Computed values

At the PBEsol on HSE06 geometries level, the Zr(Si)–Va(Si) pair in alpha-quartz SiO2 (charge -1, spin 1/2, about C1 symmetry, nucleus: O with 1 Si at 1.59 Å and 1 Zr at 2.10 Å, part of the defect, 2.66 Å from the atom with the most spin) shows an isotropic ¹⁷O hyperfine coupling a of -6.88 MHz, an axial ¹⁷O hyperfine coupling b (A∥ = a + 2b) of -8.14 MHz, a quadrupole coupling eQVzz/h of ¹⁷O of -3.23 MHz and a net spin on the atom (in its Voronoi cell) of 0.051 electrons. At the RPBE//rev-vdW-DF2 level, atomic O adsorbed on Ru(10-15) precovered with 8.9 CO per nm² (1.35 nm² cell) (remark: the same calculation in rev-vdW-DF2 missed its lab check on clean surfaces; the layer rearranges into a higher form than its reference, and a lower one may exist; the search may have missed a lower arrangement of the layer) shows a formation energy (against H2O(g) and H2(g)) of 0.65 eV and a change in adsorption energy from the clean surface (positive if weaker) of 1.11 eV. According to r²SCAN+rVV10, Ge(100)-(2×1) with one H on each dimer atom and adsorbed SiHCl3 (coverage 0.78 × 10¹⁴ cm⁻², molecular state) has a net Bader charge on the adsorbate of -0.03 e and a vacuum level shift on adsorption of -0.10 eV. At the r²SCAN+rVV10 level, the reaction 1/2 Cl2(g) → Cl(surface) on initially bare Pt(110), after adsorbing 2.3 Cl per nm² (0.87 nm² cell) (remark: this method missed its lab check; its electronic state is in doubt; r2SCAN+rVV10's magnetism here may be an artefact) shows a mean reaction energy (from zero up to this coverage) of -2.19 eV and a mean reaction energy (from 1.1 per nm² up to this coverage) of -2.22 eV.